DFT results

Within HSE, Os on Zr's site in monoclinic ZrO2 in P21/c (charge +3, spin 1/2, about C1 symmetry, nucleus: Os with 7 O at 1.82 to 2.20 Å, part of the defect and with the most spin) (remark: transition-metal guests' couplings missed their lab check; much of the isotropic part may be the PAW potential's error; the PAW potential made test molecules' isotropic parts too large; the orbital term is left out, and may be large; the isotropic part lacks core polarization; in a test radical the isotropic part was over 25% off the all-electron value) is found to have an isotropic ¹⁸⁹Os hyperfine coupling a of -293 MHz.